Simulation summary

We ran r²SCAN+rVV10 on the removal of one surface atom as SnF4(g) on initially bare rutile SnO2(110), after adsorbing 3.1 HF per nm² (1.29 nm² cell) (remark: not checked against measurements; an upper bound; sensitive to the slab's thickness) and found that its minimum removal energy over the sites sampled, any ligands coming from the surface is 8.94 eV.